Ag₉GaS₆ (space group #1) by HSE06 + spin-orbit coupling => intrinsic σ/τ at 600 K 0.0011 ×10¹⁸ per Ω m s, intrinsic σ/τ at 900 K 0.035 ×10¹⁸ per Ω m s
MgSnF6 (space group R-3) by r2SCAN meta-GGA => specific heat cv at 298 K 0.632 J/(g K)